- MoNb₅Ta₂AsP₇ (Cm, monoclinic), pair arrangement: intermediate: HSE theoretical HOMO-LUMO gap 0.000 eV
- η-Ti₃N₂ (R3̄m, rhombohedral), O-for-N substitution (O_N), 1 in every 14 substituted: r²SCAN substitution energy E_sub -1.46 eV
- CrLiGe₂O₆(001) (C2/c, monoclinic), 10.2 Å slab: HSE12 (remark: doubtful: it includes the strain energy of another functional's geometry) E_surf 1.26 J m-2
- Al₃Ni₂Y (P6/mmm, hexagonal), neutral Y vacancy (V_Y) (6-fold site), simulation box of 36 atoms: optB88-vdW electronic density of states near the Fermi level (within about 0.4 eV) 0.459 states/eV per atom